First-principles data

clean (100) surface of NiO, etch step *OH + *OH → *O + H2O(g) (H2O forming from OH and a neighbouring OH; once the site has reacted with 2 HBr), 1.38 nm² cell by ωB97M-V//r²SCAN+rVV10 (remark: not checked against measurements; no Hubbard U; other bonds change too; the initial surface may have a lower form) => reaction energy (to the separated products) 1.34 eV